{"formula": "Ba2Y2Ge2O", "sg": "I4/mmm", "xc": "WC", "computed band gap [eV]": 0.00}
{"formula": "LuHO2", "sg": "P21/m", "xc": "HSEsol", "computed band gap [eV]": 5.47}
{"formula": "triclinic Pb4Sr2O4BrCl3", "sg": "P1", "case": "(001) biaxial strain, ε = -3%", "xc": "evGW0@r2SCAN", "computed band gap [eV]": 3.30}
{"formula": "orthorhombic TiMnCu2S4", "sg": "Fmm2", "xc": "HSE06", "computed band gap [eV]": 1.99}
{"formula": "orthorhombic BiIn3Cu4", "sg": "Pmm2", "xc": "HSE06", "computed band gap [eV]": 0.00}
{"formula": "monoclinic C3H9ClSn", "sg": "P21/m", "case": "P = 1 GPa", "xc": "rVV10", "computed band gap [eV]": 4.38}
{"formula": "orthorhombic SnLi8GeO8", "sg": "Amm2", "case": "[010]–[001] shear strain: +4.5%", "xc": "evGW@r2SCAN", "computed band gap [eV]": 6.79}
{"formula": "trigonal CuAgF6", "sg": "P312", "case": "[1-100]–[0001] shear strain: +2.4%", "xc": "LDA", "computed band gap [eV]": 0.00}
{"formula": "hexagonal AlMo4GeC2", "sg": "P-6m2", "case": "in the Nb4AlGeC2 lattice", "xc": "HSE06", "computed band gap [eV]": 0.00}
{"formula": "MgAl2O4 spinel", "sg": "Fd-3m", "case": "-1% biaxial strain in the (110) plane", "xc": "PBEsol", "computed band gap [eV]": 5.27}
{"formula": "rhombohedral ordered In0.75Ga0.25Se", "sg": "R3m", "case": "(0001) biaxial strain, ε = -1%", "xc": "GW (G0W0 from r2SCAN)", "computed band gap [eV]": 1.70}
{"formula": "tetragonal Zn5RuSc", "sg": "P4/mmm", "case": "(001) biaxial strain, ε = -1.2%", "xc": "HSE06", "computed band gap [eV]": 0.00}
{"formula": "monoclinic HgSbAs", "sg": "C2/m", "xc": "HSE06+D3(BJ)", "computed band gap [eV]": 0.00}
{"formula": "Cu3Au-type Ir3Ti", "case": "P = 6 GPa", "xc": "HISS", "computed band gap [eV]": 0.00}
{"formula": "Nb7Ti", "sg": "I4/mmm", "xc": "HSE06", "computed band gap [eV]": 0.00, "lab value": "Nb0.875Ti0.125 (alloy, Im-3m): band gap 0 eV (a metal, no gap)"}
{"formula": "triclinic In2ZnS2TeSe", "sg": "P1", "xc": "r2SCAN", "computed band gap [eV]": 1.43}
{"formula": "tetragonal CuAu2Pd5", "sg": "I4/mmm", "case": "uniaxial strain ∥ [100]: +0.75%", "xc": "r2SCAN", "computed band gap [eV]": 0.00}
{"formula": "triclinic C8H12O4", "sg": "P-1", "case": "P = 2 GPa", "xc": "DD-r2SCANH", "computed band gap [eV]": 7.11}
{"formula": "VRh", "sg": "P4/mmm", "case": "at 6 GPa", "xc": "r2SCAN", "computed band gap [eV]": 0.00}
{"formula": "trigonal Co6USc3Ge2", "sg": "P3m1", "case": "(0001) biaxial strain, ε = +1%", "xc": "HSE06", "computed band gap [eV]": 0.00}
{"formula": "tetragonal PbCsBr3", "sg": "P4/mbm", "case": "under uniaxial strain of -3% in the [100] direction, other dimensions fixed", "xc": "HSE06", "computed band gap [eV]": 2.42}
{"formula": "Sr4Ag3Ga", "sg": "Pmm2", "xc": "HISS", "computed band gap [eV]": 0.00}
{"formula": "tetragonal TaLiO3", "sg": "P4/mbm", "xc": "GW (G0W0 from PBE)", "computed band gap [eV]": 3.61, "lab value": "TaLiO3 (R3c): band gap 4.7 eV"}
{"formula": "monoclinic In2CdCu2Se5", "sg": "Cm", "case": "(001) biaxial strain, ε = -0.8%", "xc": "LDA", "computed band gap [eV]": 0.00}